Computed values

Al(CH$_3$CH(CH$_2$)CH$_3$)3(ads) on Al$_3$Sc(111) terminated by a mixed Al/Sc layer by rev-vdW-DF2 => shortest bond from adsorbate Al to surface Al 2.81 Å, shortest bond from adsorbate Al to surface Sc 3.19 Å, shortest bond from adsorbate C to surface Sc 2.46 Å, shortest bond from adsorbate H to surface Sc 2.12 Å, longest Al-C bond length within the adsorbate 2.06 Å, longest C-C bond length within the adsorbate 1.55 Å
Al(N(CH3)2)3Br adsorbed on Al-terminated Al3Ti(110) by rev-vdW-DF2 => shortest bond from adsorbate Al to surface Al 3.11 Å, shortest bond from adsorbate N to surface Al 2.06 Å, Al-Br bond length within the adsorbate 2.37 Å, longest Al-N bond length within the adsorbate 2.02 Å, longest C-N bond length within the adsorbate 1.50 Å
AlEt3 adsorbed on bare α-Al2O3(0001), adsorbed without dissociation, 0.73/nm² by r²SCAN+rVV10 (remark: at best metastable, as a reacted form is lower in r2SCAN+rVV10) => shortest bond from adsorbate Al to surface Al 2.81 Å, shortest bond from adsorbate C to surface Al 2.04 Å, shortest bond from adsorbate Al to surface O 1.87 Å, largest change in Al-C bond length on adsorption 0.327 Å, largest change in C-H bond length on adsorption 0.026 Å, largest change in C-C bond length on adsorption 0.010 Å
Al(CH$_3$)$_2$Br adsorbed on the (110) facet of Al$_3$Ta with Al as the terminating layer by rev-vdW-DF2 => shortest bond from adsorbate Al to surface Al 2.69 Å, shortest bond from adsorbate Al to surface Ta 2.79 Å, shortest bond from adsorbate Br to surface Al 2.57 Å, shortest bond from adsorbate C to surface Al 2.15 Å, Al-Br bond length within the adsorbate 2.55 Å, longest Al-C bond length within the adsorbate 2.30 Å